{"compound": "cubic platinum dialuminide (PtAl2)", "space_group": "No. 225", "system": "C bound to the Al vacancy", "method": "r2SCAN meta-GGA", "remark": "not checked against measurements; the lowest interstitial has a host atom off its site, which may take a high barrier to reach; in the undisturbed crystal it would dissolve less, bind to vacancies more strongly and perhaps move faster", "log10 of the vacancy concentration per host atom required to trap 50% of the C at 100 °C": -7.4, "log10 of the vacancy concentration per host atom required to trap 50% of the C at 400 °C": -3.9, "log10 of the vacancy concentration per host atom required to trap 50% of the C at 800 °C": -2.3}
{"compound": "amorphous 4:1:1 indium-gallium-zinc oxide", "system": "random O atom, defects: none", "method": "r2SCAN with half a core hole", "remark": "such values missed their lab check; a learned potential made the glass", "center of gravity of the O K-edge absorption from 528 to 548 eV (mean of 56 sites, 1 eV broadening, energy scale calibrated to the measured ZnO peak) [eV]": 538.54, "centroid energy E_c of the O K-edge X-ray absorption spectrum (integration window 528–548 eV, 1 eV broadening, measured ZnO peak as energy calibrant, smallest value for 56 sites) [eV]": 537.66, "max E_centroid across 56 sites for O K-edge XAS (528–548 eV, 1 eV broadening, calibrated on the measured ZnO peak) [eV]": 539.32, "1-standard-deviation spread in the center of gravity of the O K-edge absorption spectrum over 56 sites [eV]": 0.36, "O K-edge XAS centroid (528–548 eV, 1 eV broadening, calibrated to the measured ZnO peak), averaged over the 9 sites bonded to 2 In and 1 Ga [eV]": 538.63}
{"compound": "unsupported ML h-BN", "system": "recoil ejection of N from the surface, 4.06 nm² slab at 0 K, outermost N with 3 bonds to substrate B, launched at 20.66 eV along the outward normal, single run", "method": "r2SCAN molecular dynamics", "N rise (t = 40.11 fs) [angstrom]": 3.54, "N rise (t = 51.81 fs) [angstrom]": 4.07}
{"compound": "V_Ga(H)_3 defect near the interface of an Al2SiO5 overlayer on GaN(0001)", "system": "3.5 Å into the GaN from its (0001) gallium-face interface with Al2SiO5 (interface 1)", "method": "TASK", "remark": "one site in one model; one charge is only metastable; the same calculation in HSE06 missed its lab check", "+1/0 trap level above the GaN valence band edge [eV]": -0.04}
{"compound": "polar orthorhombic (Pca21) HfO2 with Si on 3.12% of the cation sites and Ce on 3.12% of the cation sites", "system": "stress-free, one quasi-random Hf30SiCeO64 cell, single domain, axis 1 the long one and 3 along the polarization as counted from fluorite", "method": "r2SCAN+rVV10", "remark": "not checked against measurements", "C44 [GPa]": 89, "C55 [GPa]": 83, "C66 [GPa]": 123}
{"compound": "non-crystalline In2O3", "system": "O atom (bonded to 3 In; 3.34 Å from the defect) at an O vacancy (charge 0; the missing O was bonded to 4 In; nearest metals In at 2.0 Å, In at 2.2 Å, In at 2.5 Å, In at 2.5 Å and In at 3.4 Å)", "method": "r2SCAN meta-GGA", "remark": "such values missed their lab check; a learned potential made the glass; it may ionize in a larger cell", "C_Q (e²qQ/h) of ¹⁷O [MHz]": 5.41, "electric-field-gradient (EFG) asymmetry η": 0.66}
{"compound": "(001)-oriented polar orthorhombic ZrO2 (space group Pca2_1) between short-circuited oxygen-terminated IrO2(100) electrodes", "system": "8 cation planes thick, rutile IrO2 strained to fit the film, single domain, polarization counted from cubic fluorite, polarized from bottom to top, with one O moved from the film's outermost layer into the electrode at the top interface, one per 80 Å², neutral cell", "method": "r2SCAN+rVV10", "remark": "this method missed its lab check; an electrode reconstructed; the film didn't stay uniform, so its phase and any polarization are only the starting ones", "ΔE for O transfer (film → electrode) [eV]": 5.89}
{"compound": "unsupported 6-cation-layer Hf0.5Zr0.5O2 (101) slab cleaved from the tetragonal P42/nmc phase", "system": "indexed on a 3.6 × 3.6 × 5.2 Å cell, Hf and Zr in alternate planes, 1×2 cell, bare, doped with 2 Y for Hf and 1 O vacancy per 90 Å² cell, dopants in the second cation layer at the face with the lower vacuum level before doping", "method": "PBEsol on r2SCAN+rVV10 geometries", "remark": "the same calculation in r2SCAN+rVV10 missed its lab check", "ΔE_seg of Y from the middle of the slab (favorable if < 0) [eV per Y]": -0.479}
{"compound": "a-In-Zn-O (cation ratio In:Zn = 2:1)", "system": "In atom (bonded to 5 O at 2.11 to 2.30 Å), pristine, quenched model 4", "method": "LAK on r2SCAN geometries", "remark": "such values missed their lab check, which had only other elements; a learned potential made the glass; the sign means little, as η is near 1", "¹¹⁵In C_Q [MHz]": 230}
{"compound": "a-In-Ga-O (cation ratio In:Ga = 1:2)", "system": "O atom (bonded to 1 In and 2 Ga; 3.08 Å from the defect) at interstitial H (charge -1; as a hydroxyl; nearest metals Ga at 2.5 Å, Ga at 2.6 Å, In at 2.7 Å, In at 3.2 Å and Ga at 3.2 Å)", "method": "r2SCAN meta-GGA", "remark": "such values missed their lab check; a learned potential made the glass; metals trap two of the electrons, and in HSE06 such forms are almost never as stable as charge +1", "C_Q (e²qQ/h) of ¹⁷O [MHz]": 5.54, "electric-field-gradient (EFG) asymmetry η": 0.20}
{"compound": "4H-carborundum", "space_group": "No. 186", "system": "pair made of Si on the C site and vanadium on the Si site, most favourable atomic arrangement for each defect charge", "method": "r2SCAN meta-GGA", "remark": "not checked against measurements", "defect relaxation volume for q = 0 [Å³]": 16.8, "strain derivative of the formation energy in charge state 0 under tensile biaxial strain in the (001) plane [meV/%]": -554, "minimum ∂E_form/∂ε over orientations, uniaxial tension along [100] with lateral relaxation, charge state 0 [meV/%]": -222, "rate of change of the formation energy with uniaxial-stress tensile strain along [100], q = 0, highest value over orientations [meV/%]": -220}
{"compound": "SiMe2(NMe2)2 adsorbed on bare β-Si3N4(0001)", "system": "coverage 0.67 per nm², reacted: split into SiC6H17N2 (on N and Si) and H (on N), 1 C-H bond opened", "method": "r2SCAN+rVV10", "remark": "not checked against measurements; the surface is metastable, as it has a lower form; other products may be lower", "energy change on reactive adsorption of the gas-phase molecule (negative if exothermic) [eV]": -5.44}
{"compound": "reaction SiH3CH3* → CH3* + SiH3* on Si-terminated tetragonal MoSi2(112) precovered with 4.0 PF3 per nm²", "system": "A = 1.24 nm²", "method": "harmonic transition-state theory on optB88-vdW//rev-vdW-DF2", "remark": "the same calculation in rev-vdW-DF2 missed its lab check on clean surfaces' barriers; the layer has a lower arrangement that the search missed; counts from the reactant's rearranged layer; the top may be too high, as its layer is in a higher form than the reactant's; the search may have missed a lower arrangement of the layer; only an estimate, as no saddle converged", "log10 of the reactive sticking probability at 300 °C, assuming no blocking by the layer": -17.9}
{"compound": "α-cristobalite SiO2(101) with 4.9 OCH3 per nm²", "system": "recoil ejection of O from the surface, kick along the outward normal to the O atom, which has 2 O-Si bonds to the surface and lies 3.31 Å below the highest atom, 1.63 nm² cell at 0 K, one trajectory after a recoil of 12.02 eV", "method": "r2SCAN molecular dynamics", "increase in potential energy at t = 75.94 fs [eV]": 9.89, "increase in potential energy at t = 96.94 fs [eV]": 9.43, "increase in potential energy at t = 119.44 fs [eV]": 9.25, "increase in potential energy at t = 140.44 fs [eV]": 9.77}
{"compound": "an extra W atom in organosilicate glass (SiCOH) with one methyl group to each Si", "system": "charge 0, mean over cells", "method": "DD-PBE0 on r2SCAN geometries", "remark": "not checked against measurements; the glass is a bond-switching model; a saddle is unconfirmed; a lower path may be missing; an electronic state is unsure", "diffusion barrier for 10 Å of travel starting at the global-minimum site [eV]": 4.79}
{"compound": "the gas-phase dissociation YH(NMe2)2 → Y(NMe2)2 + H", "method": "CCSD(T)//ωB97X-D3(BJ)", "remark": "not checked against measurements", "bond dissociation energy at 0 K [eV]": 3.04}